DFT results

rSCAN run on BaPtAl6 [P4/mmm], neutral Pt self-interstitial, 32-atom supercell, elemental reference states (remark: doubtful: it includes the strain energy of another functional's geometry) finished: E_form = -0.80 eV